When the reaction Al(iPr-amd)Cl* → Al(iPr-amd)* + Cl* on Al-terminated θ-CuAl2(001) (iPr-amd: N,N'-diisopropylacetamidinate) is calculated with rev-vdW-DF2, the Al-Cl distance in the transition state (breaking bond) is 2.83 Å, the magnitude of the transition state's imaginary frequency (rigid slab) is 69 cm-1, the net Bader charge on the adsorbate in the transition state is -0.45 e and the zero-point correction to the forward barrier is 0.01 eV.